DFT results

MgLa2Pt3Zn4 in C222, Hg substituting for Zn (site 1 of 3), 1 in 12
functional: DFT-PBEsol
density of states within about 0.4 eV of the Fermi level: 0.509 states/eV per atom

RuRh2Al3 in No. 123, Pb(Al) defect (8-fold site), on 1 of 12 sublattice sites
functional: DFT-r2SCAN
density of states within about 0.4 eV of the Fermi level: 0.257 states/eV per atom

Sr2Cu7AgAs4 in Pm, middle pair
functional: DFT (LDA)
density of states within about 0.4 eV of the Fermi level: 0.246 states/eV per atom

MAX-phase Ti2GaN
functional: HISS
density of states within about 0.4 eV of the Fermi level: 0.292 states/eV per atom